Simulation summary

| Compound | Space group | Case | Method | Remark | Result |
|---|---|---|---|---|---|
| La3Ni7Cu2 | #12 | - | r2SCAN | - | volume 15.3 Å^3/atom |
| SrPt3Ga2 | #191 | neutral Sr_Ga, periodic cell with 36 atoms | HSE06 | - | density of states within about 0.4 eV of the Fermi energy 0.238 states/eV per atom |
| Mo2CrRuN4 | #156 | (11-20) surface, 4.2 Å thick film | LDA | - | computed band gap Eg 0.00 eV |
| Ta2Pt9Al | #123 | neutral C_i, periodic cell with 24 atoms | BLYP | - | density of states within about 0.4 eV of the Fermi energy 0.497 states/eV per atom |
| Ta2Mo3C2N3 | #156 | - | r2SCAN | doubtful | density of states within about 0.4 eV of the Fermi energy 0.226 states/eV per atom |
| TaTe4I | #2 | nanosheet, layer number N = 1 | HSE06+D3 | - | mean nearest-neighbour (NN) spacing 2.877 Å; vertical height h between the lowest and highest atoms 4.481 Å; unit-cell parameter a 6.668 Å; b-axis length 16.97 Å |
| Ba2V5O9 | #123 | P_O (site 4 of 4), on 1 of 18 sublattice sites | r2SCAN | - | unit-cell parameter a 3.981 Å; unit cell dimension c 11.86 Å; average distance from the dopant site to its 3 nearest neighbors 2.168 Å; relative variation of the volume per atom 4.283 % |
| TaWMo2 | Immm | (010) surface, 6.7 Å film | r2SCAN | - | γ_surf 3.24 J/m2 |
| CoCuP | P4/nmm | - | r2SCAN | - | unit-cell parameter a 3.354 Å; unit cell dimension c 6.050 Å; crystal density 7.488 g cm⁻³; mean nearest-neighbour (NN) spacing 2.200 Å; avg. distance from Cu to its 8 NNs 2.387 Å |
| Mg2C3 | #12 | (100) surface, 9.3 Å thick film | HSE06 | - | computed band gap Eg 1.61 eV |
| Ca2IrZn6 | P-3m1 | (0001) surface, 6.0 Å film | vdW-DF-C09 | doubtful | density of states within about 0.2 eV of the Fermi energy 0.501 states/eV per atom |
| CsBr2 | I4/mmm | (110) surface, 3.4 Å film | r2SCAN | - | ionization energy 5.74 eV |
| Li4Sr3Ge2N6 | #12 | P_N (5-fold site), on 1 of 18 sublattice sites | SevenNet-0+D3(BJ) (machine-learned potential) | - | ΔE_sub 0.71 eV |
| PdPtAg2O4 | P2/m | - | r2SCAN | - | avg. distance from Pd to its 4 NNs 2.024 Å; avg. distance from Pt to its 4 NNs 2.015 Å |
| Y5Ge3 | #193 | Ca_Y (8-fold site), on 1 of 20 sublattice sites | HSE06 | - | ΔE_sub 0.45 eV |
| Ca2GaAl | #63 | neutral Vac_Al, 32-atom cell, chemical potentials of the pure elements | HSE06 | doubtful: it includes the strain energy of another functional's geometry | ΔEf 1.24 eV |
| Gd2Pd2In | #127 | (100) surface, 3.8 Å thick film | HSE06 | - | work function Φ 2.88 eV |
| GaBP2 | #6 | neutral Ga_i, 24-atom cell, chemical potentials of the pure elements | PBEsol | - | ΔEf 4.00 eV |
| BiInO3 | #62 | (001) surface, 5.6 Å thick film | r2SCAN | - | ionization energy 5.66 eV |
| Ni9Zn2Sb | #123 | - | r2SCAN+rVV10 | - | density of states within about 0.4 eV of the Fermi energy 0.744 states/eV per atom; spin polarization near EF -46.58 %; maximum atom-resolved spin moment 0.546 μB |
| NiAl2O4 | #141 | Na_Ni, on 1 of 4 sublattice sites | AM05+U | doubtful: the cells may be in different spin or electronic states, so their differences needn't come from the stated change | density of states within about 0.4 eV of the Fermi energy 0.230 states/eV per atom |
| chalcopyrite ZnSiAs2 | #122 | Pb_Zn, on 1 of 10 sublattice sites | revTPSS | doubtful: it includes the strain energy of another functional's geometry | ΔE_sub 2.06 eV |
| Hf2NiAg3 | #99 | (110) surface, 4.8 Å thick film | HSE06 | - | density of states within about 0.2 eV of the Fermi energy 0.534 states/eV per atom; spin polarization near EF 0.88 %; maximum atom-resolved spin moment 0.043 μB |
| SnGe3Si6 | #119 | Ga_Si (next to 2 Ge and 2 Si), on 1 of 30 sublattice sites | r2SCAN | doubtful | ΔE_sub 0.14 eV |